Compound	Space group	System	Method	Remark	Result
quartz (silicon(IV) oxide)	P3221	B_Si-Al_Si pair, charge -1, spin 1/2, about C1 symmetry, nucleus: Al with 4 O at 1.70 to 1.84 Å, part of the defect, 1.84 Å from the atom with the most spin	PBEsol on HSE06 geometries	HSE06, which gave the structure, may spread the hole too far; the isotropic part lacks core polarization	²⁷Al isotropic hyperfine coupling constant -21.6 MHz; b(²⁷Al) = (A_∥ − A_iso)/2 0.96 MHz
Si at the coincidence interface of Ir(111) with Si-terminated 3C-SiC(111)	-	area per solute 0.77 nm², supercell with 4:3 surface cells, rotation angle 30°, in-plane strains in SiC of 1.9% and 1.9%	RPBE	the same calculation in r2SCAN missed its lab check; an idealized interface, with no sites tried inside the SiC; the conductor would break within itself first; includes a transfer of charge that parted faces wouldn't have	solute-induced change in the work of separation per solute atom in the Rice-Wang model, solute on the SiC side after fracture (negative = embrittling) -0.10 eV
gaseous tantalum pentachloride (TaCl5)	-	Cl atom (bonded to Ta; Cl-Ta 2.32 Å; one of 2 alike), isolated, in vacuum	PBEsol ΔSCF on r²SCAN+rVV10 geometries	its lab check passed, but lacked some of these elements	Cl 2p3/2 XPS binding energy on the vacuum scale with single-line experimental calibration 205.57 eV; Cl 2p3/2 binding energy minus that of Cl bonded to H in gaseous HCl -1.82 eV
polar Pca2₁ orthorhombic ZrO2	-	(111)-oriented film, 0% biaxial strain	r²SCAN+rVV10	-	effective number of nearest neighbors of Zr 6.8; average length of bonds to Zr 2.147 angstrom; effective number of nearest neighbors of O 3.4; average length of bonds to O 2.145 angstrom
the reaction Al(N(CH3)2)(CH3)2* → Al(N(CH3)2)(CH3)* + CH3* on Al-terminated Al3Ta(110)	-	-	harmonic transition-state theory on RPBE//rev-vdW-DF2	an earlier saddle may be higher; no saddle was found on the path	log10(k_f/s⁻¹) at 200 °C 13.0; log10(k_f/s⁻¹) at 300 °C 13.1; log10(k_f/s⁻¹) at 400 °C 13.1; common logarithm of the rate constant of the back reaction in s⁻¹ per site, at 300 °C and unit coverages 10.3; log10 of the reactive uptake coefficient per gas-surface collision at T = 300 °C -1.2
bare monoclinic HfO2(-111)	-	reaction Hf(NEtMe)4 → Hf(NEtMe)3* + NEtMe* (dissociative adsorption), 1.31 nm² cell	ωB97M-V//r²SCAN+rVV10	r2SCAN+rVV10 missed its lab check on barriers; a higher saddle may lie on the way; a lower path may exist; crowded by its periodic images; the saddle covers only a later part of the step	transition-state energy relative to the separated reactants -3.24 eV; backward reaction barrier 0.56 eV
a-InGaZnO4 (low density, 4.75 g/cc)	-	24 In atoms, melt-quench model no. 3, without defects	r2SCAN meta-GGA	not checked against measurements; a learned potential made the glass	site-averaged In 1s binding energy shift ΔE_B neglecting final-state effects for the 3 atoms with a first coordination shell of 4 O, relative to the overall In average 0.07 eV; site-averaged In 1s binding energy shift ΔE_B neglecting final-state effects for the 17 atoms with a first coordination shell of 5 O, relative to the overall In average -0.03 eV; site-averaged In 1s binding energy shift ΔE_B neglecting final-state effects for the 4 atoms with a first coordination shell of 6 O, relative to the overall In average 0.06 eV
nickel ad-atom on a single freestanding sheet of 2H-phase WS2	-	-	HSE06 hybrid DFT	such sites, shapes and spins missed their lab check	total spin moment, charge state +1 1 μ_B; shortest Ni–S interatomic distance at charge +1 2.25 angstrom; Δz of Ni above the outermost atomic plane (q = +1) 1.24 angstrom; Bader partial charge on the Ni atom, cell charge +1 0.64 e; total spin moment, charge state 0 0.0 μ_B; shortest Ni–S interatomic distance at charge 0 2.11 angstrom